Computed values

Calculations on the reaction Si-CH3 + NH3 → Si-NH2 + CH4 of one molecule with one Si-CH3 bond in Si22C22O33H66 model of organosilicate glass (SiCOH) with a methyl-to-silicon ratio of 1 (at one 1.84 Å Si–C linkage selected for a low-energy final state, target Si bonded to 3 O and 1 C, leaving C to 3 H and 1 Si, with Si–C–X angles of 110°, 112° and 112°) with r²SCAN+rVV10 (remark: this method missed its lab check on reaction energies; the glass is a bond-switching model) yield a ΔEr (free gas + empty glass → reacted glass + free gaseous byproduct, < 0 if favorable) of -0.80 eV. With optB88-vdW//rev-vdW-DF2, we obtain for the surface reaction CH2CC* + O* ⟶ CHCC* + OH* on the Ru(0001) slab (remark: not checked against measurements) a ΔEr (each adsorbed species calculated separately) of 0.76 eV. Calculations on the reaction HfCl4 → HfCl3* + Cl* at a full inhibitor layer of aniline (bound by aniline + OH* → C6H6N* + H2O; 3.6 per nm²) on wurtzite CoO(0001) with 5.7 bridging OH per nm² (a model of cobalt's native oxide) (1.40 nm² cell) with r²SCAN+rVV10 (remark: not checked against measurements; other bonds change too) yield a reaction energy with the products still adsorbed, referenced to the separated reactants of -3.01 eV. With rev-vdW-DF2//r²SCAN+rVV10, we obtain for the reaction OH* + imidazole → N2C3H3* + H2O on methylated amorphous SiO2 as a model for SiOCH, with 2.8 Si–CH3 nm⁻² and 1.4 OH nm⁻² (lateral cell area: 1.45 nm²) (remark: not checked against measurements; one patch of a glass that a learned potential made; the slab may have a lower form) a reaction energy with the products still adsorbed, referenced to the separated reactants of -0.08 eV, a ΔEr for non-interacting reactants going to non-interacting products of 0.42 eV and an energy cost of desorbing the volatile by-product of 0.50 eV. With HSE06-D3(BJ)//r²SCAN+rVV10, we obtain for the reaction SiH2Cl* → SiHCl* + H* (decomposition of an adsorbed fragment; the group's H moves to a surface Si atom that is three or more bonds from its site, and its Si atom bonds to a surface Si atom that is two bonds from its site) at the two atoms of one dimer (Si-SiH2Cl and Si-Cl) on otherwise clean 2×1-reconstructed Si(001) under an in-plane strain of +3.0% (2.51 nm² slab cell) (remark: not checked against measurements; a bare dimer is flat rather than buckled in some state; on this stretched face a flat dimer may be lower) an energy of reaction of -0.84 eV and a best-site reaction energy to the product, among the sites sampled of -0.79 eV. Calculations on the reaction In(CH3)3(g) + H* → In(CH3)2* + CH4(g) (exchange with a surface group; the molecule's C atom bonds to the surface group's H atom, and the rest of the molecule stays on the surface) at a surface Ga atom on H-covered GaN(0001) (H on three top atoms in four, 1.05 nm² cell) with HSE06-D3(BJ)//r²SCAN+rVV10 (remark: not checked against measurements; other bonds change too; the product isn't quite the equation's) yield an energy change on going from the separated reactants to the separated products of -0.16 eV, a pre-desorption reaction energy, from separated reactants to adsorbed products of -0.34 eV and an energy needed to release the adsorbed product into the gas phase of 0.18 eV. Calculations on the reaction [C6H4N3]* + Mo(CO)6 → [C6H4N3]Mo(CO)5* + CO at a full inhibitor layer of benzotriazole (bound by benzotriazole + NH2* → C6H4N3* + NH3; 3.4 per nm²), less one molecule per cell, on amorphous Si3N4 with 4.3 NH2 and 4.3 NH per 100 Å² of surface (lateral cell area: 1.16 nm²) with rev-vdW-DF2//r²SCAN+rVV10 (remark: not checked against measurements; its edge-sharing tetrahedra may be unusually reactive; one patch of a glass that a learned potential made; the slab has a lower form) yield a reaction energy with the products still adsorbed, referenced to the separated reactants of 0.54 eV. With optB88-vdW//rev-vdW-DF2, we obtain for CH2C* dissociation to CH2* and C* over Si-terminated tetragonal WSi2 (112) (remark: not checked against measurements; the surface itself rearranges) a ΔEr (each adsorbed species calculated separately) of 0.56 eV.